{"formula": "NaPPdSe4", "sg": "#140", "xc": "r2SCAN+rVV10", "heat of formation [eV per atom]": -0.5}
{"formula": "La2NbO6Yb", "sg": "#14", "xc": "DFT (r2SCAN)", "volume magnetization μ0M [T]": 0.082}